{"compound": "YPaSb2", "space_group": "P4/nmm", "method": "r2SCAN", "theoretical band gap [eV]": 0.00}
{"compound": "Rb2CuI3", "space_group": "Pnma", "method": "r2SCAN", "theoretical band gap [eV]": 2.58}
{"compound": "Lu7Zr8N16", "space_group": "R-3m, No. 166", "method": "PBEsol", "net moment [μB per atom]": 0.00}
{"compound": "SrRuSi", "space_group": "P4/nmm, No. 129", "system": "elements: metals", "method": "r²SCAN+rVV10", "energy of the cheapest swap of two unlike atoms [eV]": 4.16}
{"compound": "Pt3Ga2GeSi3", "space_group": "Imm2, No. 44", "system": "(101) surface, sites: 2", "method": "RPA, on RPBE's structures", "adsorption energy of H in the RPA [eV]": -0.18, "adsorption energy of CO in the RPA [eV]": 0.05, "adsorption energy of H less that of CO in the RPA [eV]": -0.22}
{"compound": "LaAl2N3", "space_group": "Cmc2_1, No. 36", "system": "neutral missing N atom, N-rich", "method": "PBEsol", "defect formation energy [eV]": 3.76}
{"compound": "TaNi4RhTe2", "space_group": "I4/mmm, No. 139", "method": "r2SCAN", "volume [Å³ per atom]": 17.6}
{"compound": "Pd2IrSbTe2", "space_group": "Pnma, No. 62", "method": "PBEsol", "density [g/cm³]": 10.54, "energy above competing phases [meV/atom]": 99, "states at Fermi level [per eV per atom]": 0.46}
{"compound": "Mg2InVN4", "space_group": "I-42m", "system": "(101) surface", "method": "r²SCAN+rVV10", "surface energy [J/m²]": 2.24}
{"compound": "Pt3Ge2", "space_group": "Pnma, No. 62", "method": "r2SCAN", "net moment [μB per atom]": 0.00}
{"compound": "Hf3Si4AsTe", "space_group": "Cmcm, No. 63", "method": "r2SCAN", "volume [Å³ per atom]": 18.1}
{"compound": "CaH3IO6", "space_group": "R3, No. 146", "system": "(01-15) surface", "method": "r²SCAN+rVV10", "surface energy [J/m²]": 0.69}
{"compound": "RuIr2Zn9", "space_group": "P-3m1, No. 164", "system": "(01-11) surface", "method": "r2SCAN", "work function [eV]": 4.24}
{"compound": "TlZr4Te5", "space_group": "P-6m2, No. 187", "method": "r²SCAN+rVV10", "volume [Å³ per atom]": 26.0}
{"compound": "Mg2OSe", "space_group": "Pmmn", "method": "r2SCAN", "net moment [μB per atom]": 0.00}
{"compound": "SrCaNi2B2N2", "space_group": "Pmma, No. 51", "method": "r²SCAN+rVV10", "energy of formation [eV per atom]": -0.92}
{"compound": "ZrCo2Si2", "space_group": "Pbcm, No. 57", "system": "(100) surface", "method": "r2SCAN", "work function [eV]": 4.93}
{"compound": "trinickel tetrasulfide", "space_group": "Fd-3m, No. 227", "system": "(100) surface, slab: large", "method": "r2SCAN", "adsorption energy of H by r2SCAN [eV]": -0.22}
{"compound": "CoOs3Si4", "space_group": "Im-3m, No. 229", "method": "r2SCAN", "remark": "the magnetic order is undecided", "largest atomic moment [μB]": 1.10, "magnetisation [T]": 0.11, "size of the spin polarisation at Fermi level [%]": 53, "lead of parallel spins over the best other order [meV per magnetic atom]": 3}
{"compound": "Li4Sr4Sb3As", "space_group": "Pmn2_1, No. 31", "system": "(011) surface", "method": "r²SCAN+rVV10", "surface energy [J/m²]": 0.80}
{"compound": "TiTaVO7", "space_group": "P2_13, No. 198", "method": "r2SCAN", "net moment [μB per atom]": 0.00}
{"compound": "Ti12O23", "space_group": "C2/m, No. 12", "method": "PBEsol", "bulk modulus [GPa]": 183}
{"compound": "CoNi2", "space_group": "Cmcm, No. 63", "method": "r2SCAN", "volume [Å³ per atom]": 10.6}
{"compound": "DyLuCu2O4", "space_group": "P2/m, No. 10", "method": "optB86b-vdW", "density [g/cm³]": 7.32, "energy above competing phases [meV/atom]": 22}